First-principles data

r2SCAN+rVV10 run on platinum selenide (PtSe) (R-3m) finished: layer strain when freed = -0.2 %, layer spacing in the crystal = 6.48 Å, shortest contact between layers = 3.40 Å
r2SCAN meta-GGA run on barium silicide (BaSi) (Cmcm), neutral silicon vacancy (V_Si), Si-rich conditions finished: unrelaxed formation energy = 1.89 eV
r2SCAN meta-GGA run on tin vanadium sulfide (SnV4S8) (F-43m), (110) slab, top layer S (out of VS), then half a layer of S, V (out of VS), SnV2S4, VS, 2 S, VS and SnV2S4, from the bulk band edges finished: ionization potential = 5.46 eV
r2SCAN+rVV10 run on Na8PaO6 (R-3) finished: exfoliation energy = 24.7 meV/Å², exfoliation energy = 51 meV/atom, layer states at Fermi level = 0.17 per eV per atom, layer work function = 2.79 eV, layer net moment = 0.48 μB per formula unit
r2SCAN+U on a learned potential's paths run on aluminum tungsten oxide (AlWO4) (Cmmm), V_Al migration, ion charge: 3, path: the easiest that leads in all three directions finished: migration barrier in all three directions = 2.31 eV
HSE06 hybrid DFT run on wurtzite GaN (P63mc), Sc on Ga's site next to interstitial Be finished: binding energy (positive if they attract) (Fermi level at the valence band's top) = 0.43 eV, binding energy (positive if they attract) (Fermi level at mid-gap) = 0.43 eV, binding energy (positive if they attract) (Fermi level at the conduction band's bottom) = 0.43 eV, binding energy (positive if they attract) (between neutral defects) = 0.43 eV
r2SCAN with HSE06 band edges run on GeSi7 (P-43m), antimony-for-germanium substitution (Sb_Ge), under the most favorable growth conditions for the defect finished: formation energy with Fermi level at valence band top (charge +1) = 0.17 eV, formation energy with Fermi level at valence band top (charge 0) = 1.10 eV
r2SCAN with HSE06 band edges run on elpasolite Cs2NaScF6 (Fm-3m), Sc on Na's site, in the growth that favours it most finished: formation energy with Fermi level in mid gap = -3.73 eV